Computed values

r2SCAN predicts that Ba2BiH (No. 129) has an average volume per atom of 33.3 A^3/atom.

DD-r2SCANH predicts that Sr3PSb (Pmmn) has a theoretical smallest direct gap of 1.683 eV and a median optical transition energy of 4.053 eV.

PBEsol gives Na3Mn2AsO6 (No. 12) (lattice parameters set to Na3Mn2SbO6 values) a highest spin magnetic moment among all atomic sites of 4.365 μB.

PBEsol gives TaW7 (Cmmm) an E_f of -0.05 eV atom⁻¹.